Within TASK, an O vacancy with added N near the interface of monoclinic HfO2(001) on amorphous SiO2 (distance to interface 1 = 0.2 Å, in m-HfO2) (remark: one site in one model; a metastable level in HSE06; includes a wider rearrangement of the stack; the same calculation in HSE06 missed its lab check) is found to have a transition level above valence band of monoclinic HfO2 (+1/0) of 2.67 eV.